Crystal & Symmetry & Case & Theory & Remark & Result \\
\hline
MgLa2CoC & P4/mmm & B substituting for C, 1 in 6 & PET-OMAD-S (machine-learned potential) & - & ΔE_sub 0.51 eV \\
SnMg2GeN4 & Pmn21 & In-on-Sn substitution, site fraction 1/4 & DFT-r2SCAN & - & length of lattice vector a 6.514 Å; unit-cell parameter b 5.880 Å; cell parameter along the c axis 5.356 Å; mean dopant-site bond length (CN = 4) 2.152 Å; relative variation of the volume per atom 0.653 % \\
scandium(III) telluride(010) surface & Immm & 8.7 Å slab & vdW-DF-cx & - & CBM depth below vacuum 4.29 eV \\
Nb5Cr4Fe & P4/mmm & (101) surface, 9.0 Å film & optB88-vdW & doubtful: it includes the strain energy of another functional's geometry & specific surface energy 3.01 J m⁻² \\
Zn2AgBO4(100) surface & I-42m & 7.1 Å slab & DFT (LDA) & doubtful: it includes the strain energy of another functional's geometry & specific surface energy 1.83 J m⁻² \\
Y2RuCo & P4/mmm & Ni substituting for Co, 1 in 8 & DFT-r2SCAN & doubtful: the cells may be in different spin or electronic states, so their differences needn't come from the stated change & length of lattice vector a 4.798 Å; cell parameter along the c axis 3.385 Å; mean dopant-site bond length (CN = 8) 2.949 Å; relative variation of the volume per atom 2.338 % \\
Ag2CaLi2As2(10-11) surface & R-3m & 11.2 Å slab & DFT-HSE06 & doubtful: it includes the strain energy of another functional's geometry & specific surface energy 0.81 J m⁻² \\
ScIn2AlGaN5 & Cm & - & MS1 & - & CBM effective mass 0.23 m0 \\
InAu2SbBi2 & R3m & - & DFT-r2SCAN & without LO-TO splitting & top zone-centre optical mode 128 cm⁻¹ \\
AlMo2WN4 & P3m1 & - & DFT-PBEsol & - & lowest zone-center optical phonon frequency (negative if imaginary) 45.10 cm⁻¹ \\
ZrHfSi2(110) surface & P4/mmm & 10.6 Å slab & DFT-r2SCAN & - & average nearest-neighbor distance 2.647 Å; z_max − z_min of the slab's atomic positions 8.429 Å; shortest nearest-neighbor distance 2.601 Å \\
ZrSc2S3 & P63/mmc & - & r²SCAN+SOC & - & density of electronic states g(E) within roughly 0.4 eV on either side of the Fermi level 0.441 states/eV per atom \\
CoTeBr & C2/m & isolated sheet, number of layers: 2 & rVV10 & - & E_vac − E_VBM 5.16 eV \\
Al3InAs2Sb2 & P3m1 & Sn-on-As substitution (next to 4 Al), site fraction 1/8 & WC & doubtful: it includes the strain energy of another functional's geometry & ΔE_sub 1.40 eV \\
AgZnCdAlS4 & I-4 & - & r²SCAN-L & - & formation energy from the elements -0.88 eV/atom \\
CuSr2(101) surface & I4/mcm & 10.3 Å slab & rev-vdW-DF2 & doubtful: it includes the strain energy of another functional's geometry & specific surface energy 0.47 J m⁻² \\
Ta2Pt9Al & P4/mmm & Nb substituting for Ta, 1 in 4 & DFT-r2SCAN & - & length of lattice vector a 3.948 Å; cell parameter along the c axis 11.84 Å; mean dopant-site bond length (CN = 12) 2.795 Å; relative variation of the volume per atom 0.030 % \\
ZnSn4MgO6 & - & isolated sheet & LDA+U & doubtful & E_vac − E_VBM 5.25 eV \\
nickel nitride(11-20) surface & P6322 & 11.4 Å slab & DFT-HSE06 & - & density of electronic states g(E) within roughly 0.2 eV on either side of the Fermi level 0.353 states/eV per atom \\
Ba3ScZr2O9 & P-3m1 & neutral Ba-on-Zr antisite, 30-atom cell, from the pure elements & SevenNet-0 (machine-learned potential) & - & formation energy 7.11 eV \\
Pt2Sn3S10 & C2/m & As-on-S substitution (site 1 of 5), site fraction 1/30 & rVV10 & - & ΔE_sub 1.86 eV \\
Mo4WNb(100) surface & Cmm2 & 7.9 Å slab & DFT-PBEsol & - & work function Φ 4.08 eV \\
SnInAg(11-20) surface & R3m & 6.7 Å slab & DFT-r2SCAN & doubtful & work function Φ 4.13 eV \\
In4Ir4Ba3 & I-42m & neutral Ir-site vacancy, 33-site supercell & r²SCAN+SOC & - & density of electronic states g(E) within roughly 0.4 eV on either side of the Fermi level 0.614 states/eV per atom \\
Ga2ZnLa2 & C2/m & - & DFT-HSE06 & doubtful: it includes the strain energy of another functional's geometry & formation energy from the elements -0.65 eV/atom \\
Sc2Se3 & P-3m1 & sheet, 2 layers & DFT (LDA) & - & E_vac − E_VBM 6.44 eV \\
vanadium pentoxide & P21/c & N-on-O substitution (site 3 of 3), 5% N-doped & HSE06+D3(BJ) & - & calculated gap between the highest occupied and lowest unoccupied levels 2.408 eV; total magnetization of the cell 1 Bohr magnetons; largest local magnetic moment (spin contribution) 0.648 Bohr magnetons \\
KRbSe5(010) surface & Cm & 21.0 Å slab & HISS & - & calculated bandgap 2.03 eV \\
wurtzite indium phosphide & - & Ni-on-In substitution, site fraction 1/18 & WC & doubtful: the moment doesn't fit the electron count, so bands are partly filled on this k-mesh & total magnetization of the cell 1.498 Bohr magnetons; largest local magnetic moment (spin contribution) 0.741 Bohr magnetons \\
Al3P2Sb & P3m1 & Si-on-P substitution (site 1 of 2), site fraction 1/18 & PET-MAD-S 1.6 (machine-learned potential) & - & ΔE_sub 1.87 eV \\
FrAuSe & Cmcm & - & r²SCAN+D4 & - & calculated bandgap 1.93 eV \\
Sc9Bi3C2N & P-3m1 & - & DFT-r2SCAN & - & atomic volume 18.7 Å³/atom \\